Relaxed structures from a DFT study of the etch step *TaOF + *F → TaOF2(g) (the Ta is an adatom, and takes F from the terrace) on Ta(110) with 0.8 F per nm² on its terrace

They can include metastable forms and reference structures, such as a clean host or a free molecule. Learned potentials proposed many of the starting structures, and made any amorphous part.

A slab (2 F, 1 O and 65 Ta atoms), relaxed in r2SCAN+rVV10 with the first 32 atoms held:
68
Lattice="11.4097 0 0 -3.8032 10.7572 0 0 0 22.5" pbc="T T F"
Ta 0.951 1.345 6
Ta 3.803 1.345 6
Ta 6.656 1.345 6
Ta 9.508 1.345 6
Ta 0 4.034 6
Ta 2.852 4.034 6
Ta 5.705 4.034 6
Ta 8.557 4.034 6
Ta -0.951 6.723 6
Ta 1.902 6.723 6
Ta 4.754 6.723 6
Ta 7.606 6.723 6
Ta -1.902 9.412 6
Ta 0.951 9.412 6
Ta 3.803 9.412 6
Ta 6.656 9.412 6
Ta 0 0 8.329
Ta 2.852 0 8.329
Ta 5.705 0 8.329
Ta 8.557 0 8.329
Ta -0.951 2.689 8.329
Ta 1.902 2.689 8.329
Ta 4.754 2.689 8.329
Ta 7.606 2.689 8.329
Ta -1.902 5.379 8.329
Ta 0.951 5.379 8.329
Ta 3.803 5.379 8.329
Ta 6.656 5.379 8.329
Ta -2.852 8.068 8.329
Ta 0 8.068 8.329
Ta 2.852 8.068 8.329
Ta 5.705 8.068 8.329
Ta 6.663 1.335 10.649
Ta 9.51 1.347 10.647
Ta 0.955 1.354 10.64
Ta 2.819 4.001 10.581
Ta 5.719 4.007 10.635
Ta 8.563 4.026 10.645
Ta 4.758 6.732 10.639
Ta 0.932 9.43 10.649
Ta 6.663 9.446 10.612
Ta 3.815 1.348 10.658
Ta -0.002 4.049 10.651
Ta -0.963 6.74 10.655
Ta 1.895 6.728 10.68
Ta 7.6 6.722 10.694
Ta -1.906 9.416 10.651
Ta 3.8 9.403 10.673
Ta 3.733 5.196 12.768
Ta -1.878 5.34 12.837
Ta 2.794 0.022 12.901
Ta 5.625 0.039 12.883
Ta 8.496 0.005 12.909
Ta 11.361 0.043 12.885
Ta -0.889 2.686 12.887
Ta 1.903 2.699 12.925
Ta 4.862 2.661 12.924
Ta 7.686 2.659 12.9
Ta -2.818 8.088 12.933
Ta -0.091 8.162 12.905
Ta 5.711 8.181 12.87
Ta 6.641 5.338 12.985
Ta 0.941 5.392 12.984
Ta 2.936 8.045 13.015
F 1.149 7.123 14.308
O 6.344 6.843 14.414
Ta 4.516 6.472 14.932
F 3.482 6.295 16.491

A slab (2 F, 1 O and 65 Ta atoms), relaxed in r2SCAN+rVV10 with the first 32 atoms held:
68
Lattice="11.4097 0 0 -3.8032 10.7572 0 0 0 22.5" pbc="T T F"
Ta 0.951 1.345 6
Ta 3.803 1.345 6
Ta 6.656 1.345 6
Ta 9.508 1.345 6
Ta 0 4.034 6
Ta 2.852 4.034 6
Ta 5.705 4.034 6
Ta 8.557 4.034 6
Ta -0.951 6.723 6
Ta 1.902 6.723 6
Ta 4.754 6.723 6
Ta 7.606 6.723 6
Ta -1.902 9.412 6
Ta 0.951 9.412 6
Ta 3.803 9.412 6
Ta 6.656 9.412 6
Ta 0 0 8.329
Ta 2.852 0 8.329
Ta 5.705 0 8.329
Ta 8.557 0 8.329
Ta -0.951 2.689 8.329
Ta 1.902 2.689 8.329
Ta 4.754 2.689 8.329
Ta 7.606 2.689 8.329
Ta -1.902 5.379 8.329
Ta 0.951 5.379 8.329
Ta 3.803 5.379 8.329
Ta 6.656 5.379 8.329
Ta -2.852 8.068 8.329
Ta 0 8.068 8.329
Ta 2.852 8.068 8.329
Ta 5.705 8.068 8.329
Ta 0.944 1.343 10.641
Ta 3.807 1.346 10.644
Ta 6.653 1.345 10.649
Ta 9.497 1.348 10.649
Ta 0 4.041 10.641
Ta 2.819 4.015 10.609
Ta 8.564 4.035 10.649
Ta 4.741 6.709 10.641
Ta 7.626 6.715 10.64
Ta 6.674 9.451 10.582
Ta 5.705 4.039 10.69
Ta -0.954 6.73 10.658
Ta 1.898 6.719 10.685
Ta -1.903 9.41 10.657
Ta 0.93 9.426 10.653
Ta 3.787 9.398 10.67
Ta 5.809 8.215 12.766
Ta 5.648 0.024 12.871
Ta 11.373 0.028 12.915
Ta 2.808 0.052 12.901
Ta 4.799 2.612 12.906
Ta -0.9 2.676 12.879
Ta 1.876 2.709 12.899
Ta 7.678 2.653 12.88
Ta -1.88 5.33 12.881
Ta 3.73 5.289 12.876
Ta 8.566 8.026 12.929
Ta -0.134 8.186 12.897
Ta 4.705 10.755 12.917
Ta 0.929 5.402 12.958
Ta 6.701 5.398 12.983
Ta 2.908 7.959 13.049
F 1.165 7.175 14.284
O 5.177 5.227 14.422
Ta 4.916 7.065 14.944
F 4.754 7.988 16.574

A slab (2 F, 1 O and 65 Ta atoms), relaxed in r2SCAN+rVV10 with the first 32 atoms held:
68
Lattice="11.4097 0 0 -3.8032 10.7572 0 0 0 22.5" pbc="T T F"
Ta 0.951 1.345 6
Ta 3.803 1.345 6
Ta 6.656 1.345 6
Ta 9.508 1.345 6
Ta 0 4.034 6
Ta 2.852 4.034 6
Ta 5.705 4.034 6
Ta 8.557 4.034 6
Ta -0.951 6.723 6
Ta 1.902 6.723 6
Ta 4.754 6.723 6
Ta 7.606 6.723 6
Ta -1.902 9.412 6
Ta 0.951 9.412 6
Ta 3.803 9.412 6
Ta 6.656 9.412 6
Ta 0 0 8.329
Ta 2.852 0 8.329
Ta 5.705 0 8.329
Ta 8.557 0 8.329
Ta -0.951 2.689 8.329
Ta 1.902 2.689 8.329
Ta 4.754 2.689 8.329
Ta 7.606 2.689 8.329
Ta -1.902 5.379 8.329
Ta 0.951 5.379 8.329
Ta 3.803 5.379 8.329
Ta 6.656 5.379 8.329
Ta -2.852 8.068 8.329
Ta 0 8.068 8.329
Ta 2.852 8.068 8.329
Ta 5.705 8.068 8.329
Ta 0.925 1.322 10.61
Ta 9.499 1.347 10.627
Ta 2.854 4.019 10.644
Ta 5.731 4.023 10.642
Ta 8.568 4.032 10.645
Ta 4.775 6.755 10.584
Ta -1.889 9.403 10.646
Ta 0.948 9.416 10.646
Ta 3.79 9.419 10.633
Ta 6.651 9.405 10.636
Ta 3.808 1.348 10.699
Ta 6.66 1.349 10.658
Ta 0.012 4.019 10.674
Ta -0.949 6.716 10.675
Ta 1.902 6.717 10.672
Ta 7.619 6.706 10.655
Ta 3.945 5.517 12.789
Ta 8.498 8.118 12.849
Ta 11.367 0.015 12.88
Ta 1.824 2.598 12.899
Ta 7.66 2.666 12.901
Ta 10.43 2.686 12.885
Ta 6.726 5.321 12.929
Ta 9.478 5.385 12.942
Ta -0.006 8.069 12.927
Ta 2.854 8.096 12.904
Ta 5.689 8.084 12.91
Ta -0.919 10.656 12.917
Ta 1.94 10.722 12.871
Ta 4.771 10.734 12.878
Ta 4.808 2.71 13.004
Ta 1.078 5.259 13.021
F -0.397 6.328 14.27
O 3.276 2.542 14.435
Ta 2.996 4.374 14.965
F 2.813 5.316 16.581

A molecule (2 F, 1 O and 1 Ta atoms, net moment 1 μB), relaxed in r2SCAN+rVV10:
4
pbc="F F F"
Ta -0.018 0.066 -0.107
O 0.309 -1.604 -0.253
F 1.525 1.102 0.108
F -1.816 0.436 0.253

A slab (2 F, 1 O and 65 Ta atoms), relaxed in r2SCAN+rVV10 with the first 32 atoms held:
68
Lattice="11.4097 0 0 -3.8032 10.7572 0 0 0 22.5" pbc="T T F"
Ta 0.951 1.345 6
Ta 3.803 1.345 6
Ta 6.656 1.345 6
Ta 9.508 1.345 6
Ta 0 4.034 6
Ta 2.852 4.034 6
Ta 5.705 4.034 6
Ta 8.557 4.034 6
Ta -0.951 6.723 6
Ta 1.902 6.723 6
Ta 4.754 6.723 6
Ta 7.606 6.723 6
Ta -1.902 9.412 6
Ta 0.951 9.412 6
Ta 3.803 9.412 6
Ta 6.656 9.412 6
Ta 0 0 8.329
Ta 2.852 0 8.329
Ta 5.705 0 8.329
Ta 8.557 0 8.329
Ta -0.951 2.689 8.329
Ta 1.902 2.689 8.329
Ta 4.754 2.689 8.329
Ta 7.606 2.689 8.329
Ta -1.902 5.379 8.329
Ta 0.951 5.379 8.329
Ta 3.803 5.379 8.329
Ta 6.656 5.379 8.329
Ta -2.852 8.068 8.329
Ta 0 8.068 8.329
Ta 2.852 8.068 8.329
Ta 5.705 8.068 8.329
Ta 0.914 1.329 10.608
Ta 9.5 1.348 10.639
Ta 2.839 4.031 10.642
Ta 5.718 4.039 10.644
Ta 8.553 4.03 10.64
Ta 4.773 6.751 10.598
Ta 0.953 9.419 10.646
Ta 3.798 9.414 10.644
Ta 6.654 9.41 10.641
Ta 3.794 1.349 10.69
Ta 6.657 1.348 10.652
Ta -0.01 4.041 10.673
Ta -0.95 6.725 10.661
Ta 1.898 6.718 10.679
Ta 7.617 6.715 10.656
Ta -1.891 9.406 10.651
Ta 1.765 2.643 12.834
Ta 3.875 5.464 12.826
Ta 11.386 0.009 12.892
Ta 7.638 2.644 12.9
Ta 10.41 2.723 12.892
Ta 6.686 5.332 12.917
Ta 9.448 5.401 12.875
Ta -0.025 8.116 12.875
Ta 2.848 8.087 12.896
Ta 5.71 8.063 12.903
Ta 8.539 8.101 12.893
Ta -0.936 10.704 12.938
Ta 1.969 10.726 12.871
Ta 4.792 10.731 12.887
Ta 4.749 2.719 12.973
Ta 0.912 5.357 13.168
O 3.279 2.421 14.402
Ta 2.903 4.21 15.016
F 1.219 5.31 15.259
F 3.601 4.733 16.686

A slab (2 F, 1 O and 65 Ta atoms), relaxed in r2SCAN+rVV10 with the first 32 atoms held:
68
Lattice="11.4097 0 0 -3.8032 10.7572 0 0 0 22.5" pbc="T T F"
Ta 0.951 1.345 6
Ta 3.803 1.345 6
Ta 6.656 1.345 6
Ta 9.508 1.345 6
Ta 0 4.034 6
Ta 2.852 4.034 6
Ta 5.705 4.034 6
Ta 8.557 4.034 6
Ta -0.951 6.723 6
Ta 1.902 6.723 6
Ta 4.754 6.723 6
Ta 7.606 6.723 6
Ta -1.902 9.412 6
Ta 0.951 9.412 6
Ta 3.803 9.412 6
Ta 6.656 9.412 6
Ta 0 0 8.329
Ta 2.852 0 8.329
Ta 5.705 0 8.329
Ta 8.557 0 8.329
Ta -0.951 2.689 8.329
Ta 1.902 2.689 8.329
Ta 4.754 2.689 8.329
Ta 7.606 2.689 8.329
Ta -1.902 5.379 8.329
Ta 0.951 5.379 8.329
Ta 3.803 5.379 8.329
Ta 6.656 5.379 8.329
Ta -2.852 8.068 8.329
Ta 0 8.068 8.329
Ta 2.852 8.068 8.329
Ta 5.705 8.068 8.329
Ta 0.912 1.322 10.599
Ta 9.492 1.343 10.632
Ta 2.846 4.044 10.588
Ta 4.771 6.737 10.629
Ta 0.942 9.415 10.648
Ta 3.792 9.412 10.643
Ta 6.66 9.405 10.638
Ta 6.661 1.348 10.67
Ta 3.799 1.355 10.667
Ta 5.705 4.02 10.68
Ta 8.551 4.041 10.651
Ta -0.024 4.051 10.66
Ta -0.947 6.739 10.666
Ta 1.89 6.72 10.67
Ta 7.624 6.73 10.651
Ta -1.887 9.427 10.667
Ta 1.72 2.733 12.745
Ta 3.81 5.378 12.83
Ta 11.375 0.003 12.885
Ta 7.672 2.66 12.922
Ta 10.362 2.716 12.887
Ta 6.69 5.355 12.86
Ta 9.475 5.431 12.899
Ta -2.853 8.118 12.89
Ta -0.011 8.12 12.914
Ta 2.857 8.055 12.893
Ta 5.719 8.062 12.906
Ta 1.962 10.674 12.856
Ta 4.794 10.721 12.889
Ta 2.873 0.15 13.004
Ta 4.802 2.622 13.113
Ta 0.917 5.403 13.167
O 3.067 1.903 14.179
Ta 2.855 3.901 14.884
F 4.744 3.24 15.265
F 1.357 5.123 15.331

A slab (2 F, 1 O and 65 Ta atoms), relaxed in r2SCAN+rVV10 with the first 32 atoms held:
68
Lattice="11.4097 0 0 -3.8032 10.7572 0 0 0 22.5" pbc="T T F"
Ta 0.951 1.345 6
Ta 3.803 1.345 6
Ta 6.656 1.345 6
Ta 9.508 1.345 6
Ta 0 4.034 6
Ta 2.852 4.034 6
Ta 5.705 4.034 6
Ta 8.557 4.034 6
Ta -0.951 6.723 6
Ta 1.902 6.723 6
Ta 4.754 6.723 6
Ta 7.606 6.723 6
Ta -1.902 9.412 6
Ta 0.951 9.412 6
Ta 3.803 9.412 6
Ta 6.656 9.412 6
Ta 0 0 8.329
Ta 2.852 0 8.329
Ta 5.705 0 8.329
Ta 8.557 0 8.329
Ta -0.951 2.689 8.329
Ta 1.902 2.689 8.329
Ta 4.754 2.689 8.329
Ta 7.606 2.689 8.329
Ta -1.902 5.379 8.329
Ta 0.951 5.379 8.329
Ta 3.803 5.379 8.329
Ta 6.656 5.379 8.329
Ta -2.852 8.068 8.329
Ta 0 8.068 8.329
Ta 2.852 8.068 8.329
Ta 5.705 8.068 8.329
Ta -0.02 4.002 10.604
Ta 2.836 4.001 10.62
Ta 8.565 4.024 10.648
Ta 1.922 6.734 10.63
Ta 7.608 6.726 10.639
Ta 4.781 6.757 10.578
Ta 3.838 1.332 10.673
Ta 6.665 1.326 10.664
Ta 9.507 1.337 10.653
Ta 0.967 1.359 10.679
Ta 5.734 4.014 10.654
Ta -0.969 6.73 10.651
Ta -1.9 9.425 10.657
Ta 0.946 9.399 10.669
Ta 3.792 9.407 10.695
Ta 6.65 9.422 10.65
Ta 3.91 5.338 12.729
Ta 0.818 5.375 12.81
Ta -0.007 0.03 12.888
Ta 2.871 0.027 12.882
Ta 7.655 2.631 12.909
Ta -0.924 2.713 12.91
Ta 6.764 5.334 12.877
Ta 9.431 5.404 12.917
Ta 5.661 8.036 12.873
Ta -0.058 8.097 12.913
Ta 8.52 8.099 12.887
Ta 1.951 10.687 12.906
Ta 4.792 10.721 12.907
Ta 4.825 2.632 12.987
Ta 1.939 2.792 13.011
Ta 2.823 7.9 13.169
O 3.452 3.78 14.24
Ta 2.381 5.315 15.001
F 2.607 7.282 15.29
F 1.584 4.383 16.435
